Simulation summary

Ba2Sr6RhAu in Fm-3m by r2SCAN => principal EFG component Vzz at the Au site 0.00 ×10²¹ V/m²